Computed values

Compound	Space group	System	Method	Remark	Result
clean ruthenium (0001) surface	-	reaction [C5H5N]* + Ru(PhEt)(Et-chd) → [C5H5N]Ru(PhEt)* + Et-chd (Ru(PhEt)(Et-chd) = (1-ethyl-1,4-cyclohexadiene)(ethylbenzene)ruthenium) at a full inhibitor layer of pyridine (bound by pyridine → pyridine*; 2.5 per nm²), 10 Pa gas pressure, 1.57 nm² cell	transition-state theory on r2SCAN+rVV10	not checked against measurements; from a constrained structure, not a true saddle; with estimated vibrations	Arrhenius activation energy of the reaction from the adsorbed state (250 °C) 1.89 eV; log10 of the prefactor of the reaction from the adsorbed state in s⁻¹ (250 °C) 15.0; log10 of the rate constant of the reaction from the adsorbed state in s⁻¹ (250 °C) -3.2; log10 of the reaction probability per collision (250 °C) -13.2
Mo(110), with half a layer of O in threefold hollows (2×1)	-	N atom (bonded to 2 H, and to 2 Mo of the surface) of intact adsorbed NH2, coverage 0.89 per nm²	r2SCAN on r2SCAN+rVV10 geometries	-	Bader charge of N (ground state) -1.35 e; Bader charge of N (with the core hole, counting its charge) -1.30 e; adsorbate's gain of Bader electrons with the core hole (which overstates the charge transfer) 0.52
orthorhombic Pca2₁ HfO2	-	biaxial strain 0% in the (101) film plane, domain-wall-free switching along the path that swaps polar and spacer layers	r2SCAN+rVV10	this method missed its lab check; real films switch at far lower fields	intrinsic coercive field from the path's steepest slope (forward) 16.2 MV/cm; intrinsic coercive field from the path's steepest slope (backward) 16.2 MV/cm
amorphous InGaZnO4 (cooled at 3 K/ps)	-	O atom (neighbours Ga at 1.82 Å (which has 4 O), Zn at 2.04 Å (4 O), In at 2.15 Å (5 O); 4.0 Å from the defect) at an O vacancy (charge 0; the missing O was bonded to 2 In and 1 Zn; nearest metals Zn at 1.6 Å, In at 1.9 Å, In at 1.9 Å, Ga at 3.3 Å and Zn at 3.6 Å)	LAK on r2SCAN geometries	such values missed their lab check; a learned potential made the glass	quadrupole coupling C_Q of ¹⁷O 3.54 MHz; field-gradient asymmetry η 0.59
reaction Co(PF3)* → Co* + PF3* on Co/Si-terminated CoSi(100) precovered with 15.4 Si per nm²	-	1.17 nm² surface supercell	RPBE//rev-vdW-DF2	the barrier may be too high, as the path starts above the reactants' lowest state; the surface itself rearranges	energy of the transition state less that on the clean surface, both relative to the gas -0.33 eV
amorphous Si3N4 with 4.3 NH2 and 4.3 NH per 100 Å² of surface	-	reaction [C5H9O2]* + MoCl5 → Cl* + [C5H9O2]MoCl4 at a full inhibitor layer of pivalic acid (bound by tBuCOOH + NH2* → C5H9O2* + NH3; 3.4 per nm²), 1.16 nm² surface unit cell	optB88-vdW//r2SCAN+rVV10	not checked against measurements; from a constrained structure, not a true saddle; its edge-sharing tetrahedra may be unusually reactive; one patch of a glass that a learned potential made; the slab has a lower form	transition-state energy (relative to the separated reactants) 5.00 eV; activation barrier (from the adsorbed state) 5.69 eV
gaseous Hf(NHMe)(OMe)3	-	name: trimethoxo(methylamido)hafnium	ωB97M-V//ωB97X-D3(BJ)	not checked against measurements	vertical ionization energy 8.22 eV; adiabatic ionization energy 7.64 eV
cyclo[CH(SiI3)CHCHCHCH] adsorbed on the Si-terminated (011) surface of MnP-type RhSi (b < a < c)	-	-	RPBE//rev-vdW-DF2	the same calculation in rev-vdW-DF2 missed its lab check	adsorption energy (negative if bound) -0.06 eV; formation energy (against HI(g), SiH4(g), CH4(g) and H2(g)) 4.82 eV
polar orthorhombic (Pca21) HfO2 with Ce on 12.5% of the cation sites, with the dopants clustered on neighbouring sites	-	stress-free, Hf28Ce4O64 cell, lowest unconstrained path found for polarization reversal in 32 formula units	HSE06 on r2SCAN+rVV10 geometries	not checked against measurements; its saddle is one of uniform reversal	switching barrier 52.0 meV per formula unit
zinc-blende ZnS(110), with one H2S for each top Zn, a third of them split into SH and H	-	reaction S-H* + HfCl4 → S-HfCl3* + HCl (first ligand exchange), surface cell area 1.22 nm²	HSE06-D3(BJ)//r2SCAN+rVV10	not checked against measurements	adsorption energy before reaction (negative if bound) -1.26 eV; reaction energy (from the separated reactants to the separated products) -0.34 eV; reaction energy (from the separated reactants to the separated products, at the best site found) -0.75 eV; reaction energy (from the separated reactants to the adsorbed products, before desorption) -0.56 eV; desorption energy of the gaseous product 0.22 eV
YSi	Cmcm	-	RPBE + defect scattering theory	not checked against measurements; this defect holds the excess only above a site fraction of about 3e-10 at 400 °C	residual resistivity per at.% of excess Si (dilute limit, with off-center Si on Y's site as the compensating defect) 47.1 μΩ cm
4-methylamino-3-penten-2-one adsorbed on α-cristobalite SiO2(101) with 4.9 single silanols per nm²	-	adsorbed without dissociation, 0.61/nm²	HSE06-D3//r2SCAN+rVV10	the same calculation in r2SCAN+rVV10 missed its lab check	adsorption energy (negative if bound) -1.26 eV
C	Fd-3m	interstitial argon (Ar_i), in the most stable geometry along its diffusion pathway	PBEsol	the same calculation in r2SCAN missed its lab check	lowest principal value of the elastic dipole (positive if it expands the crystal) (charge 0) 18.9 eV; middle principal value of the elastic dipole (positive if it expands the crystal) (charge 0) 64.5 eV; highest principal value of the elastic dipole (positive if it expands the crystal) (charge 0) 66.7 eV
hydrogenated amorphous Si network (H12Si108) in which 10% of the atoms are H	-	one Ne atom, most stable site in a single supercell, center 2.9 Å from the nearest unperturbed host atom, shortest guest–host distance d(Ne–Si) = 2.96 Å	r2SCAN on r2SCAN+rVV10 geometries	not checked against measurements; a learned potential made the glass	solution energy (from the free gas, negative if bound) 0.19 eV
surface reaction MoOCl4* + H* → MoOCl3* + HCl* on the Si-terminated Mo5Si3(110) surface	-	-	harmonic transition-state theory on RPBE//rev-vdW-DF2	-	log10 of the forward rate constant in s⁻¹ (200 °C, per site at unit coverages) -6.5; log10 of the forward rate constant in s⁻¹ (300 °C, per site at unit coverages) -2.9; log10 of the forward rate constant in s⁻¹ (400 °C, per site at unit coverages) -0.3
monoclinic P21/c ZrO2 co-doped with Ba (3.12%) and Nb (6.25%) on the cation sublattice	-	zero pressure, one Zr29Nb2BaO64 SQS	r2SCAN+rVV10	-	effective coordination number of Nb 6.6; mean bond length of Nb 2.048 Å; effective coordination number of Zr 6.7; mean bond length of Zr 2.143 Å; effective coordination number of Ba 6.7; mean bond length of Ba 2.485 Å